formula; symmetry; case; functional; remark; result
Ti in place of one Mo atom 0.7 Å below the Mo(111) surface; -; -; BEEF-vdW on rescaled rev-vdW-DF2 geometries; the same calculation in rev-vdW-DF2 missed its lab check on pure metals; "E_f(Ti_Mo) with respect to solid Ti and Mo -0.47 eV; segregation energy relative to the equivalent site 5.2 Å below the surface (negative if this site is favored) 0.09 eV"
a shorted capacitor of tetragonal (P4mm) PbZr0.5Ti0.5O3 (001) between Co-ended CoAl(001) electrodes; -; 16 cation planes thick, ending in (Zr,Ti)O2 below and PbO above, ordered alloy, CsCl-type CoAl strained to fit the film, abrupt single-domain model, polarized away from the top interface; r2SCAN+rVV10; "not checked against measurements; sensitive to spin; a band edge is near the Fermi level in r2SCAN+rVV10, so carriers may spill into the film"; electric displacement field (D) at the film midplane 71.7 μC cm⁻²
Ti2N; P42/mnm; I migration by the interstitial mechanism, in the fastest direction, along [001], under 1 bar of I2, as if the solution stayed dilute and no compound formed; RPBE + harmonic transition-state theory on rescaled r2SCAN geometries and vibrations; "not checked against measurements; the lowest interstitial has a host atom off its site, which may take a high barrier to reach; in the undisturbed crystal it would dissolve less, bind to vacancies more strongly and perhaps move faster; the small cell strains the interstitial, raising its energy; the small cell strains the saddle, raising its energy; one saddle of the network is mostly a move of host atoms, with an assumed prefactor; reaching this path from the most stable site may cost more"; "common logarithm of the permeability coefficient in atoms per metre per second at 100 °C -84.0; common logarithm of the permeability coefficient in atoms per metre per second at 400 °C -39.3; common logarithm of the permeability coefficient in atoms per metre per second at 800 °C -18.4"
atomic Cl adsorbed on Si-terminated MnP-type RhSi(011) (axes b < a < c) precovered with 7.6 Cl per nm²; -; surface cell area 1.58 nm²; optB88-vdW//rev-vdW-DF2; the same calculation in rev-vdW-DF2 missed its lab check on clean surfaces; "adsorption energy ΔE_ads (exothermic negative) -2.54 eV; E_ads − E_ads(clean surface), positive if weaker 1.10 eV"
free-standing 4-cation-layer film of hexagonal P-3m1 La₂O₃ with (10-10) faces; -; 5 H₂O adsorbed per side per 48 Å², (2×1) surface unit cell, indices of the 3.9 × 3.9 × 6.1 Å bulk cell; r2SCAN on r2SCAN+rVV10 geometries; not checked against measurements; relative energy with respect to bulk hexagonal P-3m1 and gas-phase H₂O at 0 K -410.2 meV per cation
monoclinic HfO2; P21/c; Y on Hf's site next to a vacancy of O, on the O site with 3 Hf neighbours at a mean 2.08 Å, net spin 1 μB at charge 0 and 0 μB at charge -1; r²SCAN; this method missed its lab check; "charge-state transition level (0/−1) referenced to the VBM 3.79 eV; charge-state transition level (0/−1) under the CBM 0.80 eV"
fluorinated α-Al2O3(0001), with 15.3 bridging F per nm², then modified (O replaced by 2 F: 2.2 per nm²); -; recoil ejection of AlF from the surface, kick along the outward normal to the group AlF as a whole, which has 4 Al-F bonds to the surface and whose Al lies 1.34 Å below the highest atom, 1.37 nm² cell at 0 K, one trajectory after a recoil of 13.36 eV, the departing fragment being the kicked atoms with any ligands that hung on them, less any that have broken away; r2SCAN molecular dynamics; -; "perpendicular kinetic energy of the ejecting fragment, t = 7.25 fs 11.69 eV; perpendicular kinetic energy of the ejecting fragment, t = 14.82 fs 9.00 eV; perpendicular kinetic energy of the ejecting fragment, t = 23.25 fs 6.42 eV; perpendicular kinetic energy of the ejecting fragment, t = 35.69 fs 3.73 eV; perpendicular kinetic energy of the ejecting fragment, t = 48.05 fs 3.26 eV; perpendicular kinetic energy of the ejecting fragment, t = 61.67 fs 3.20 eV"
Al₂Sc; Fd-3m, cubic; freestanding (111) thin film (t = 2.84 nm), slab of 25 atomic layers cleaved to leave Al 1.64 Å above the underlying Sc plane on each face; PBEsol on rescaled r2SCAN geometries; this method missed its lab check on elements' work functions; work function Φ 4.37 eV
fluorinated wurtzite ZnO(10-10) with 11.9 F/nm²; -; ligand transfer F* + AlF(CH3)2 → CH3* + AlF2(CH3), which hands CH3 to a top Zn atom (originally bonded to 4 F and 1 O), 1.34 nm² surface cell; transition-state theory on r2SCAN+rVV10; "this method missed its lab check on barriers; a higher saddle may lie on the way; the products lie above the transition state; the surface is metastable, as it has a lower form"; "log10 of the rate coefficient in s⁻¹ for crossing the activation barrier from the adsorbed state, 150 °C 6.1; log10 of the rate coefficient in s⁻¹ for crossing the activation barrier from the adsorbed state, 250 °C 7.3; log10 of the rate coefficient in s⁻¹ for crossing the activation barrier from the adsorbed state, 350 °C 8.0"
reaction Ru(dmbd)(CO)3* → Ru(CH3C(CH)C(CH2)CH3)(CO)3* + H* on Ru(10-15) precovered with 11.8 H per nm²; -; 1.69 nm² cell, dmbd: 2,3-dimethylbutadiene; RPBE//rev-vdW-DF2; "the clean surface was searched harder than the layer; it binds differently on the clean surface"; transition-state destabilisation relative to the clean surface, both energies referenced to the gas (positive = less stable) 2.77 eV
α-cristobalite SiO₂(101) surface with 4.9 single silanol groups per nm²; -; "band of the O-H stretch of weakly hydrogen-bonded OH bonded to Si (the higher in wavenumber of 2 such; 4 modes per cell) at the reacting site after the step O-MoOCl3* + H2O → O-MoOCl2(OH)* + HCl (earlier: MoOCl4 binds at O-H and loses Cl as HCl), cell area 1.6 nm²"; GGA-PBEsol; "not checked against measurements; the product may have lower forms"; out-of-plane IR intensity per cell 32 km/mol
RuTi; Pm-3m, cubic; Cr diffusion by exchange with a vacancy, replacing ruthenium, with a ruthenium-site vacancy as its partner; optB86b-vdW on r2SCAN geometries; "the same calculation in r2SCAN missed its lab check; an upper bound"; Q at fixed vacancy concentration 4.14 eV
4H-SiC(0001) with 1 ML of OH atop the surface Si atoms; -; "band of the Si-C stretch of CH3 bonded to Si (mixed with the rock of CH3 bonded to Si; 2 modes per cell) at the reacting site after the step O-H* + SiMe3(NMe2) → O-SiMe3* + HNMe2, cell area 1.0 nm²"; GGA-PBEsol; "not checked against measurements; an idealized termination; the product may have lower forms"; out-of-plane IR intensity per cell 0.3 km/mol
the reaction Al(CH2CHCH2)(C2H5)* → Al(C2H5)* + CH2CHCH2* on Al-terminated Ni2Al3(10-11); -; -; harmonic transition-state theory on r2SCAN+rVV10//rev-vdW-DF2; "the same calculation in rev-vdW-DF2 missed its lab check on barriers; the saddle has no imaginary mode on a rigid slab"; "log10(k_1/s⁻¹), forward step, T = 200 °C 11.4; log10(k_1/s⁻¹), forward step, T = 300 °C 11.6; log10(k_1/s⁻¹), forward step, T = 400 °C 11.7; common logarithm of the rate constant of the back reaction in s⁻¹ per site, at 300 °C and unit coverages 7.6"
single iridium adatom supported on monolayer SnS₂ in the 1T phase; -; -; GGA-PBEsol; the same calculation in r2SCAN+rVV10 missed its lab check on metal adatoms; adatom adsorption energy E_ads (gas-phase atom as zero, negative if bound) -6.767 eV
parallel bilayer of Bi2Se3 sliding from AbCaB CaBcA to AbCaB AbCaB stacking; -; sites labeled bottom to top, uppercase for anions and lowercase for cations; rev-vdW-DF2; "not checked against measurements; sensitive to the choice of valence shells"; "interlayer binding energy (in AbCaB CaBcA stacking) 20.02 meV/Å²; sliding barrier (out of AbCaB CaBcA stacking) 51.10 meV per unit cell; sliding barrier per area (out of AbCaB CaBcA stacking) 3.441 meV/Å²; sliding barrier (out of AbCaB AbCaB stacking) 10.29 meV per unit cell; peak interlayer shear stress (out of AbCaB CaBcA stacking) 650 MPa"
first intermediate in the aqueous cleavage of the Si-Si bond of SiH2(OH)-SiH3 (a cluster model of silicon) by F⁻ with NH4⁺; -; "3 further explicit waters, etchant at 1 mol/L, its parts already together, associative path; at this point: adduct"; ωB97M-V/SMD//B3LYP-D4; -; "Wiberg bond index of the Si–Si bond to the leaving group 0.94; central Si atomic charge (IAO) 0.92 e; charge of the departing Si atom in the intrinsic atomic orbital basis 0.28 e; Si-F Wiberg bond order (new bond) 0.36"
free-standing rutile (P42/mnm) GeO₂(110) slab with 4 cation layers; -; 2 adsorbed NH₃ per face in a 2×1 cell (36 Å²); r2SCAN+rVV10; not checked against measurements; "avg. M–NH₂ bond length (surface NH₂, bound to 2 cations) 1.96 Å; mean Bader charge of surface μ_2-NH₂ -0.48 e; average metal–oxygen bond distance for surface O bonded to 3 cations 1.89 Å; average q_Bader of surface O bound to 3 cations -1.31 e; mean metal–ligand bond length of surface OH species attached to 1 metal centre 1.86 Å; average Bader charge per surface OH with 1 cation neighbor -0.68 e"
H adsorbed on the Si-terminated (112) surface of tetragonal WSi₂ with 4.8 preadsorbed Cl atoms per nm²; -; surface cell area 1.24 nm²; optB88-vdW//rev-vdW-DF2; the same calculation in rev-vdW-DF2 missed its lab check on clean surfaces; "ΔE_form, H₂(g) reference -0.21 eV; E_ads − E_ads(clean surface), positive if weaker 0.37 eV"
amorphous indium zinc oxide with an atomic In:Zn ratio of 1:2; -; O atom (bonded to 2 In and 2 Zn at 1.97 to 2.25 Å), undefected host, quenched structure no. 5; HSE06 on r2SCAN geometries; "such values missed their lab check; a learned potential made the glass"; ¹⁷O NMR quadrupolar coupling parameter C_Q 1.87 MHz
SiO₂/4H-SiC (polar faces); -; "C dangling bond (backed by three Si) with P in place of the C (charge 0; 0.3 Å into the 4H-SiC from the interface at the C face (000-1) of 4H-SiC; nearest its centre are P at 0.0 Å, Si at 2.2 Å and Si at 2.2 Å) in a stack"; PBEsol on HSE06 geometries; "atoms' shifts narrowly missed their lab check; one small model of the interface"; "initial-state contribution to the defect-induced Si 2p binding-energy shift of an atom 3.2 Å from the defect's center -0.05 eV; initial-state contribution to the defect-induced O 1s binding-energy shift of an atom 3.4 Å from the defect's center 0.01 eV; initial-state contribution to the defect-induced Si 2p binding-energy shift of an atom 3.5 Å from the defect's center -0.03 eV"
γ-InSe (R3m) doped with Ge on 3.12% of the In sites (5.3×10²⁰ cm⁻³); -; bulk layered crystal, periodic array of neutral dopants, site beside 3 Se and 1 In (in its layer's upper half, along z), at the undoped r2SCAN+rVV10 lattice, site symmetry 3m; r2SCAN+rVV10; "not checked against measurements; another form is close in energy, and other methods may prefer it"; "mean normal strain (ε_xx + ε_yy + ε_zz)/3 on freeing the cell -0.050 %; lattice strain parallel to c on releasing the cell constraint -0.044 %; strain ⊥ c expected on cell optimisation -0.053 %; lattice strain Δa/a_0 normalised by the number of dopant atoms per unit volume -0.94 Å^3; computed strain-only band gap change ΔE_g on doping 0.006 eV"
(V_S + 2F) defect near the interface of amorphous HfO₂ with a WS₂ monolayer; -; 1.5 Å from interface 1, on the WS₂ monolayer side; HSE06+D3(BJ); "one site in one model; includes a wider rearrangement of the stack; this method missed its lab check"; "thermodynamic charge transition level ε(0/-1) relative to the valence band maximum of monolayer WS₂ 1.37 eV; thermodynamic charge transition level ε(-1/-2) relative to the valence band maximum of monolayer WS₂ 1.95 eV"
cubic yttrium sesquioxide; Ia-3, cubic; Al-vacancy pair (AlY–VO), Y site (6 × O, 2.25–2.33 Å), q = -2; r²SCAN; such values missed their lab check, which had only other elements; "Y 3d binding energy shift from the defect-free crystal in the initial-state approximation, for one atom 3.0 Å from the defect centre (lower value of 2 site types at this distance) -0.58 eV; Y 3d BE shift vs. defect-free bulk in the initial-state approximation (single atom 3.0 Å from the defect centre, higher-valued of 2 environments at this distance) -0.46 eV; initial-state Y 3d core-level binding energy shift relative to the pristine crystal for an atom 3.1 Å from the defect center -0.52 eV; initial-state Y 3d core-level binding energy shift relative to the pristine crystal for an atom 3.6 Å from the defect center -0.58 eV; initial-state Y 3d core-level binding energy shift relative to the pristine crystal for an atom 3.7 Å from the defect center -0.52 eV; Y 3d binding energy shift from the defect-free crystal in the initial-state approximation, for one atom 4.1 Å from the defect centre (lower value of 2 site types at this distance) -0.80 eV"